DFT results

Co3S8 [R-3, #148]
functional: r²SCAN
volume: 15.0 Å^3/atom